Computed values

1. AlCl2F···HF precursor complex on the gas-phase protolysis pathway to AlClF2 + HCl, multiplicity = 1: PBE0-D3(BJ)//ωB97X-D3(BJ) (remark: not checked against measurements) enthalpy change from the free reactants at 298 K -57.4 kJ mol⁻¹
2. H interstitial near the interface between HfO2 and In-terminated InP(001), 4.5 Å into the InP from interface 2, the lower cation-terminated (001) face of InP against HfO2, bonded to 1 H at charge +1, bonded to 1 In at charge -1: HISS (remark: one site in one model; shallow levels aren't counted; the defect moves or rebonds away from this site; its depth differs with its charge) charge state with the lowest formation energy at every Fermi level in the InP gap 1 e
3. amorphous indium gallium zinc oxide with an atomic ratio of In:Ga:Zn = 1:2:1, O atom (bonded to 1 In, 1 Ga and 1 Zn; 3.91 Å from the defect) at interstitial H (charge -1; as H on metal; nearest metals In at 1.7 Å, Ga at 1.8 Å, Ga at 2.5 Å, Zn at 3.1 Å and Ga at 3.4 Å): r2SCAN (remark: such values missed their lab check; a learned potential made the glass; usually not the lowest form at this charge; includes a lasting rearrangement of the glass) ¹⁷O NMR quadrupolar coupling parameter C_Q 5.90 MHz, η (EFG) 0.09
4. bare Al(111) surface, F atom (bonded to Al of the surface) of reacted ClF3 (split into Cl (on Al) and 3 × F (on Al)), θ = 0.91 nm⁻²: r2SCAN+rVV10 (remark: other products may be lower) bond length between adsorbate F and surface Al 1.65 Å, height h above the top non-H atom of the adsorbate-free slab 3.3 Å
5. diamond cubic Si (Fd-3m), Zn on Si's site next to interstitial Si, net spin 1 μB at charge +1 and 0 μB at charge 0: DD-r2SCAN (remark: it has rearranged away from the named sites; such values missed their lab check) reorganisation energy λ for q = +1, starting at the q = 0 equilibrium geometry 0.01 eV, Huang–Rhys factor for lattice relaxation after the charge-state change 0 → +1, evaluated in charge state +1 0.30, effective phonon energy ħΩ in charge state +1, along the +1/0 configuration coordinate 35 meV, reorganisation energy λ for q = 0, starting at the q = +1 equilibrium geometry 0.01 eV, Huang–Rhys factor for lattice relaxation after the charge-state change +1 → 0, evaluated in charge state 0 0.30, effective phonon energy ħΩ in charge state 0, along the +1/0 configuration coordinate 35 meV
6. Al3Sc(111)/O-terminated α-quartz SiO2(0001) coincidence interface with Ni substituted on Sc sites, solute on an Sc site 3.1 Å from the interface, one per 0.87 nm², 3:4 cell match, 30° rotation, SiO2 strain 1.7% and 1.7%: r2SCAN (remark: not checked against measurements; an idealized interface, with no sites tried inside the SiO2; the partner has distorted; a lower structure may exist) segregation energy from substitutional solution in the Al3Sc bulk (negative when the solute is bound) -0.35 eV
7. low-cristobalite SiO2 (101) facet carrying trimethylsilyloxy groups at 2.4/nm² and OH at 2.4/nm², F atom (in C5H5F3O2; bonded to C; one of 3 alike) of reacted trifluoroacetylacetone (enol) (turned into C6H8F3O2 (with CH3 from the slab, on Si)), θ = 0.61 nm⁻²: r2SCAN ΔSCF on r2SCAN+rVV10 geometries (remark: its lab check passed, but had no case like this; one of several forms of this termination; other products may be lower) F 1s binding energy (referenced to the vacuum level of the adsorbate-free surface, calibrated to one measured line) 692.63 eV
8. cubic Y2O3 (Ia-3), Sb on Y's site, in its lowest form at each charge: DD-r2SCAN (remark: not checked against measurements) charge-state transition level (+2/0) referenced to the VBM 4.03 eV, rate of change with pressure of E_T − E_V for the (+2/0) level 37 meV/GPa, pressure coefficient of E_C − ε(+2/0) -8 meV/GPa
9. bare Mo(110) surface, N atom (bonded to 2 C and W, and to Mo of the surface) of intact adsorbed W(NtBu)2(NMe2)2, θ = 0.65 nm⁻²: r2SCAN+rVV10 (remark: partly dissociated, with a bond stretched by over 18%; at best metastable, as a reacted form is lower) N-C bond distance 1.46 Å, N-W bond distance 2.47 Å, bond length between adsorbate N and surface Mo 2.17 Å, height h above the top non-H atom of the adsorbate-free slab 2.3 Å
10. HfSiO4 (I41/amd), La on Hf's site next to interstitial H, charge +2, spin 1, about C1 symmetry, nucleus: O with 1 Si at 1.66 Å and 2 Hf at 2.20 to 2.31 Å, 7.76 Å from the atom with the most spin: HSE06 (remark: the defect's images may have set the spin's place) Fermi contact hyperfine coupling a_iso of ¹⁷O -29.8 MHz, ¹⁷O dipolar hyperfine coupling T (A∥ = a_iso + 2T) -32.3 MHz, net spin within the atom's Voronoi cell 0.388 electrons, site-projected net spin of s character (PAW sphere) 0.010 electrons, p-projected spin magnetization within the atom's PAW sphere 0.334 electrons
11. polar orthorhombic (Pca21) Hf0.5Zr0.5O2 with Sr on 3.12% of the cation sites, compensating vacancies on 1.56% of the O sites and uncompensated vacancies on 1.56% of the O sites, stress-free, one quasi-random Zr16Hf15SrO62 cell: HSE06 (remark: not checked against measurements) unit-cell parameter a 5.251 Å, b 5.058 Å, c lattice parameter 5.098 Å
12. β-Si3N4(0001) bearing 6.0 NH2 groups and 6.0 NH groups per nm², reaction N-H* + Ni(iPr-amd)2 → N-Ni(iPr-amd)* + HiPr-amd (first ligand exchange; iPr-amd = N,N'-diisopropylacetamidinato), cell cross-section 1.50 nm² parallel to the surface: transition-state theory on ωB97M-V//r2SCAN+rVV10 (remark: r2SCAN+rVV10 missed its lab check on barriers; a higher saddle may lie on the way; a spin crossing wasn't calculated; the products lie above the transition state) log10(k/s⁻¹) from the adsorbed state at 100 °C 7.5, log10(k/s⁻¹) from the adsorbed state at 200 °C 8.7, log10(k/s⁻¹) from the adsorbed state at 300 °C 9.4, log10(k/s⁻¹) from the adsorbed state at 400 °C 10.0
13. post-reaction complex of the gas-phase protolysis Rh(CH2CHCH2)(CO)2 + CH3SH → Rh(CH3S)(CO)2 + CH3CHCH2, multiplicity = 1: ωB97X-D3(BJ) Rh–C distance (bond broken in the reaction) 2.30 Å, bond order (Mayer) of the Rh–C bond broken on going from reactants to products 0.81, H–S distance (bond broken in the reaction) 4.45 Å, bond order (Mayer) of the H–S bond broken on going from reactants to products 0.00, rhodium–sulfur distance for the bond that the reaction forms 2.30 Å, Mayer bond order of the new Rh–S bond made by the reaction 0.83
14. glassy GeS2, reaction Ge-S + NH3 → Ge-NH2 + H-S of one molecule with one Ge-S bond, one site picked for a low-lying product, d(Ge–S) = 2.42 Å, ∠Ge–S–Ge = 89°, attacked Ge bound to 2 S, leaving S to 2 Ge: r2SCAN+rVV10 (remark: this method missed its lab check on reaction energies; a learned potential made the glass; other bonds change too; includes a lasting rearrangement of the glass; the search may have missed a lower form) ΔG_rxn (25 °C, each gas at 1 bar) 0.39 eV, ΔG_rxn (400 °C, each gas at 1 bar) 1.01 eV, ΔG_rxn (900 °C, each gas at 1 bar) 1.79 eV
15. initially bare GaN(10-10), after adsorbing 4.1 H per nm², 0.99 nm² cell: r2SCAN+rVV10 E_vac(modified) − E_vac(unmodified), each relative to the potential deep in the slab -0.05 eV
16. amorphous In-Ga oxide (In:Ga = 1:5), Ga atom (bonded to 5 O; 3.46 Å from the defect) at interstitial H (charge -1; as H on metal; nearest metals Ga at 1.5 Å, Ga at 2.7 Å, Ga at 2.8 Å, Ga at 2.9 Å and Ga at 3.1 Å): r2SCAN (remark: not checked against measurements; a learned potential made the glass; usually not the lowest form at this charge; without the cell's charged background, about 0.2 eV higher per unit of positive charge; with the core hole its sign may differ) initial-state Ga 1s core-level shift (CLS) from the mean Ga binding energy in the defect-free film 0.05 eV, initial-state Ga 1s core-level binding energy shift relative to the same atom in the defect-free structure 0.01 eV